First-principles data

At the PBEsol ΔSCF on r²SCAN+rVV10 geometries level, a C atom (bonded to 2 N, and to Ru of the surface) of intact adsorbed 1,3-dimethylimidazol-2-ylidene on Ru(0001) fully covered with fcc-site H (coverage 0.99 × 10¹⁴ cm⁻²) (remark: its lab check passed, but had no case like this; at best metastable, as a reacted form is lower) shows a core-level C 1s binding energy (from the Fermi level, calibrated to one measured line) of 286.10 eV.
According to HSE06 ΔSCF on r²SCAN+rVV10 geometries, a C atom (in C2F3O2; bonded to 3 F and C) of reacted CF3COOH (split into C2F3O2 (on Hf) and H (on O)) on amorphous HfO2 with 6.7 OH groups/nm² (coverage 0.84 × 10¹⁴ cm⁻²) (remark: its lab check passed, but had no case like this; one small patch, and a learned potential made the glass; other products may be lower) has a core-level C 1s binding energy (from the vacuum level of the adsorbate-free surface, calibrated to one measured line) of 297.65 eV.